DFT results

Re2SSeTe2 (P-1), sheet, 2 layers | HSE06+D3(BJ) | calculated Eg: 1.47 eV
Au5Zn2Ga2, thin (001)-oriented layer, thickness t ≈ 10 Å (ordered-cell indices), Ag substitution at the outermost Au sites | HSE06 | work function Φ: 4.10 eV
cadmium iodide (CdI2), two-dimensional crystal | PBEsol | E_vac − E_VBM: 6.29 eV
Sr3NiAu (110) (C2/m), d_slab = 12.0 Å | r2SCAN | mean nearest-neighbour distance: 2.843 Å | vertical distance between the film's topmost and bottommost nuclei: 11.18 Å | minimum interatomic distance: 2.213 Å
BaPd4B (Pnma), Au substitutional on Pd (11-fold site), site fraction 1/16 | LDA (remark: doubtful: it includes the strain energy of another functional's geometry) | substitution energy E_sub: 0.09 eV
BaCaRu3O10 (Cm) | PBEsol+DMFT | maximum dynamically screened moment of a d shell in the paramagnetic state: 0.770 Bohr magnetons | largest instantaneous d-shell moment m_inst: 1.796 Bohr magnetons | m*/m_band: 1.919
Ta3W4 (I4/mmm), (101) surface, 9.5 Å film | r2SCAN+SOC (remark: doubtful: it includes the strain energy of another functional's geometry) | specific surface energy: 3.77 J/m2
SrAs (Immm), neutral As vacancy, 32-site supercell | PBE0 (remark: doubtful) | calculated largest gap near EF: 0.721 eV | calculated energy of the lowest unoccupied state relative to the highest occupied state: 0.721 eV | cell spin magnetic moment: 1 Bohr magnetons
Ag3Cu2 (P4/nmm), (101) surface, 5.6 Å film | HSE12 | density of states within about 0.2 eV of the Fermi energy: 0.211 states/eV per atom
CaScSe2 (R-3m) | PBEsol | lowest zone-center optical phonon frequency (negative if imaginary): 149.5 cm^-1
Ba2SH2 (P-3m1) | r2SCAN | atomic volume: 25.9 Å³/atom
MgZnSe2 (Cm), neutral Se vacancy (site 5 of 8), 32-atom supercell, referenced to the pure elements | BEEF-vdW (remark: doubtful: it includes the strain energy of another functional's geometry) | energy of formation: 3.17 eV
SnGeO3 (R-3) | vdW-DF | atomic volume: 16.6 Å³/atom
V3Mo2Ru (P4/mmm) | HSE06 | density of states within about 0.4 eV of the Fermi energy: 0.460 states/eV per atom
CaMnOS (Cmc21), (100) surface, 9.4 Å film | r2SCAN (remark: not the ground state) | specific surface energy: 0.91 J/m2
Mg4ZnSe5 (R3m) | PET-OMat-S (machine-learned potential) (remark: without LO-TO splitting) | highest phonon wavenumber at q = 0 (without LO–TO splitting): 321 cm^-1
Cs2BaCd2S4 (C2/m) | optB88-vdW | atomic volume: 31.8 Å³/atom
Ti2Nb3N5 (110) (I4/mmm), d_slab = 6.5 Å | HSE06 | calculated Eg: 0.00 eV
Mg3HfIn4 (C2/m), Cd substitutional on Mg (next to 4 Hf and 8 In), site fraction 1/12 | HSE06 | substitution energy E_sub: 0.21 eV
Ti6TaCo5 (Immm) | PBEsol | atomic volume: 13.3 Å³/atom
PtNiF2 (R-3m) | PBEsol+SOC | density of states within about 0.2 eV of the Fermi energy: 0.618 states/eV per atom | maximum site-projected spin moment: 1.602 Bohr magnetons | maximum absolute local orbital moment: 0.128 Bohr magnetons
silica (SiO2) (Im-3m) | HSE06 | a-axis length: 9.881 Å
Sc3GeTe2 (C2/c) | r2SCAN | enthalpy of formation: -1.27 eV atom⁻¹
Ti2TaB6 (P-31m), neutral antisite Ta on the Ti sublattice, 54-site supercell | r2SCAN+SOC | density of states within about 0.4 eV of the Fermi energy: 0.219 states/eV per atom